Calculated properties

InP (F-43m), ordered alloy with N on 1 of 8 P sites, neutral In8P7N cell of symmetry F-43m, in tension along [111], other stresses relaxed
functional: r²SCAN
separation of the indium–nitrogen neighbours most extended by the load at 10% applied tensile strain: 2.587 Å